Computed values

Formula & Symmetry & Method & Volume [Å^3/atom] \\
\hline
BiAu6Ba12 & Im-3, No. 204 & r²SCAN & 41.3 \\